{"formula": "Hg2ZnTe3", "sg": "Cc", "case": "temperature: 300", "xc": "GGA-PBEsol", "remark": "without scattering by electrons", "maximum directional κ_lat at T = 300 K from the phonon BTE with PBEsol force constants [W m-1 K-1]": 1.37, "directionally averaged isotopically pure lattice thermal conductivity κ_lat at 300 K from the Boltzmann transport equation with the PBEsol functional [W m-1 K-1]": 1.29, "phonon thermal conductivity in the a direction at 300 K from the BTE with PBEsol force constants [W m-1 K-1]": 1.36, "PBEsol phonon thermal conductivity in the b direction at 300 K from Boltzmann transport theory [W m-1 K-1]": 1.16, "κ_lat,c (300 K, BTE, PBEsol) [W m-1 K-1]": 1.32}
{"formula": "Ti3AlN", "sg": "Pm-3m", "case": "wavelength: 633, thickness: 10", "xc": "GGA-PBEsol", "b* color value (+ yellow, − blue)": 2, "CIELAB chroma": 3, "integrated solar absorptance A_sol of an optically flat surface [%]": 47, "daylight transmittance at a film thickness of 10 nm [%]": 16, "energy width of the hyperbolic regime [eV]": 0.00, "difference in %R between polarizations (λ = 633 nm) [points]": 0}
{"formula": "thallium(I) hexafluoroantimonate", "sg": "R-3m", "xc": "r²SCAN+rVV10", "atomic volume [A^3/atom]": 16.0}
{"formula": "O5 Sc2 Ti1", "sg": "Cmcm", "case": "temperature: 300", "xc": "Boltzmann equation in r²SCAN", "isotropic average of the lattice thermal conductivity tensor at 300 K (Boltzmann transport, r2SCAN meta-GGA) [W m-1 K-1]": 9.25, "minimum over directions of the r2SCAN lattice thermal conductivity (LTC) at 300 K [W m-1 K-1]": 8.32, "ratio of the largest to the smallest principal lattice thermal conductivity at 300 K calculated with r2SCAN": 1.18, "mean relative phonon linewidth at 300 K (r2SCAN) [%]": 2.5, "off-diagonal fraction κOD/κL at 300 K (BTE, r2SCAN) [%]": 7.54}
{"formula": "Li4CaGa", "sg": "Imma", "xc": "r²SCAN", "total magnetic moment per atom [Bohr magnetons per atom]": 0.00}
{"formula": "Cu1 Rb2 Ta1 Te4", "sg": "Fddd", "xc": "r²SCAN's bands fitted to HSE06's (with spin-orbit coupling)", "HSE06+SOC band gap of the bands used [eV]": 1.50}
{"formula": "Ag2 As1 S2", "sg": "Pc", "xc": "r²SCAN+rVV10", "rigidity modulus [GPa]": 14, "modulus of elasticity [GPa]": 39}
{"formula": "As1 Hg1 Sb1", "sg": "R3m", "xc": "rev-vdW-DF2", "formation energy per atom [eV atom⁻¹]": 0.06}
{"formula": "Ir1 Na1 O3", "sg": "Cmcm", "xc": "r²SCAN", "atomic volume [A^3/atom]": 11.2}
{"formula": "In2 Ru1 Sn2", "sg": "C2/m", "xc": "r²SCAN+rVV10", "theoretical bandgap energy [eV]": 0.00}
{"formula": "Cs2 Se3", "sg": "Cmc2_1", "case": "wavelength: 670, thickness: 2000, diameter: 20, bias: 3, gap: HSE06, bands: semilocal, shift: 0.5", "xc": "a photodiode's simulation (drift-diffusion from r²SCAN+rVV10 and HSE06, with an input set by hand)", "remark": "for evenly absorbed light, since the calculation absorbs none", "photodiode 3 dB bandwidth [GHz]": 0.07, "saturation current density J_sat [A/cm²]": 7.1}
{"formula": "(201) P1 Ra1 Rh1 surface", "sg": "P2_13", "xc": "r²SCAN", "electron work function [eV]": 2.84}
{"formula": "Li2Ca2Cu15", "sg": "R-3m", "case": "(01-15) surface", "xc": "r²SCAN", "specific surface energy [J/m2]": 1.38}
{"formula": "ZnHf4N3", "sg": "P63/mmc", "xc": "r²SCAN", "mass per unit volume [g/cc]": 12.62, "formation energy ΔEcp relative to the most competing phases [meV atom⁻¹]": 60, "cohesion energy [eV atom⁻¹]": 6.68, "DOS at the Fermi level [per eV per atom]": 0.32}
{"formula": "Mn1 S2 Sr1", "sg": "Pnma", "xc": "r²SCAN", "attenuation length at a wavelength of 30.4 nm from time-dependent DFT [nm]": 48.0, "attenuation length at a wavelength of 58.4 nm from time-dependent DFT [nm]": 16.7, "R(30.4 nm) from TDDFT [%]": 0.51, "R(58.4 nm) from TDDFT [%]": 3}
{"formula": "Cd2 O1 S1", "sg": "Pna2_1", "xc": "HSE", "atomic volume [A^3/atom]": 20.3}
{"formula": "K1 Li1 O4 Zn3", "sg": "Cm", "xc": "r²SCAN", "mass per unit volume [g/cc]": 4.61, "formation energy ΔEcp relative to the most competing phases [meV atom⁻¹]": -6, "cohesion energy [eV atom⁻¹]": 3.71}
{"formula": "(111) Ni1 Sc2 surface", "sg": "Fd-3m", "case": "spin-paired calculation", "xc": "r²SCAN+rVV10", "specific surface energy [J/m2]": 1.61}
{"formula": "kesterite CZGeS", "xc": "r²SCANh", "formation energy per atom [eV atom⁻¹]": -0.61}
{"formula": "Sb1 Zr3", "sg": "I-4", "xc": "r²SCAN", "mass per unit volume [g/cc]": 7.08, "formation energy ΔEcp relative to the most competing phases [meV atom⁻¹]": -18, "cohesion energy [eV atom⁻¹]": 5.48, "DOS at the Fermi level [per eV per atom]": 0.60}
{"formula": "(21-31) Bi6 O12 Sn1 surface", "sg": "R-3", "xc": "r²SCAN", "specific surface energy [J/m2]": 0.21}
{"formula": "2H-silver iron oxide", "sg": "P6_3/mmc", "xc": "r²SCAN+U", "bulk modulus B0 [GPa]": 149}
{"formula": "(02-1) In5 Te1 surface", "sg": "P-1", "xc": "r²SCAN+rVV10", "electron work function [eV]": 4.02}
{"formula": "Cu8 Mn1", "sg": "I4/mmm", "xc": "r²SCAN", "largest local moment [μB]": 3.91, "net magnetization [T]": 0.00, "modulus of the electron spin polarization P(EF) [%]": 0.00, "energetic preference for ferromagnetism over the lowest-lying alternative ordering [meV per magnetic atom]": -28}
{"formula": "silicon(IV) sulfide", "sg": "Fdd2", "xc": "Meep, on r²SCAN with the gap of HSE06", "efficiency of one zone of a flat lens at a wavelength of 633 nm [%]": 41.9}
{"formula": "CrBO3", "sg": "R-3c", "xc": "r²SCAN+U", "rigidity modulus [GPa]": 125, "modulus of elasticity [GPa]": 315}
{"formula": "Nd6 Np1 O12", "sg": "R-3", "xc": "r²SCAN", "remark": "4f levels left out", "theoretical bandgap energy [eV]": 2.22}
{"formula": "Ag2CdGeSe3S", "sg": "Cm", "xc": "r²SCAN+rVV10", "atomic volume [A^3/atom]": 25.0}
{"formula": "Cs2 Hf2 O5", "sg": "C2/m", "xc": "r²SCAN0", "remark": "without LO-TO splitting", "top zone-centre optical mode [cm^-1]": 808}
{"formula": "As2 Cu5 O10", "sg": "P-1", "xc": "r²SCAN+U", "fraction of the positive contribution to thermal expansion canceled by modes with negative Grüneisen parameters at 300 K (r2SCAN+U) [%]": 0.00, "fully quasiharmonic direction-averaged coefficient of linear thermal expansion at 300 K (r²SCAN+U) [×10⁻⁶ K⁻¹]": 11.2, "Young's modulus × (r2SCAN+U average linear CTE at 300 K)² [J/(m³ K²)]": 12.7}
{"formula": "zinc blende aluminum monophosphide", "sg": "F-43m", "xc": "Boltzmann equation in r²SCAN", "off-diagonal fraction κOD/κL at 300 K (BTE, r2SCAN) [%]": 0.00, "anisotropy factor κ_lat(max)/κ_lat(min) at T = 300 K from the BTE with the r2SCAN meta-GGA": 1.00, "lattice thermal conductivity along the least conductive direction at 300 K (BTE, r2SCAN) [W m-1 K-1]": 106.58, "⟨Γ/ω⟩ (phonon BTE, r2SCAN, 300 K) [%]": 0.30, "directionally averaged lattice contribution to the thermal conductivity at 300 K (DFT, r2SCAN) [W m-1 K-1]": 107.0, "experimental value": "thermal conductivity = 0.9 W/(cm K) (zincblende)"}
{"formula": "Cd1 Cu2 S3 Si1 Te1", "sg": "Pmn2_1", "xc": "HSE", "theoretical bandgap energy [eV]": 1.59}